Calculated properties

tetragonal PtAl5 (space group P4/mmm, No. 123), same cell size and shape as NiAl5 by DFT (LDA) -> calculated band-gap energy 0.00 eV